crystal, case, theory, remark, result
α-cristobalite SiO₂(101) surface with 4.9 single silanol groups per nm², "surface O atom (bonded to H and Si, and to Al of the adsorbate; donating an H bond to O; level with the adsorbate-free surface's top heavy atom) beside intact adsorbed Al(iPr)3, coverage 0.61 per nm²", PBEsol ΔSCF on r²SCAN+rVV10 geometries, "its lab check passed, but had no case like this", "core-level O 1s binding energy (from the vacuum level of the adsorbate-free surface, calibrated to one measured line) 539.17 eV; core-level O 1s binding-energy shift (relative to the substrate's own line) 1.23 eV"
"aqueous conversion of [Hg(NH2OH)2(H2O)2]²⁺ (square planar, singlet, ligand bound by 2 amine N, protonated at O on N ×2) to [Hg(NH2OH)2(H2O)2]²⁺ (seesaw, singlet, ligand bound by 2 amine N, protonated at O on N ×2)", "ligand, in any protonation state: hydroxylamine", ωB97M-V/SMD//B3LYP-D4 with 12 explicit outer waters and a learned potential's vibrations, not checked against measurements; unsure by about 10 kJ/mol, standard Gibbs energy change at 25 °C 6.0 kJ/mol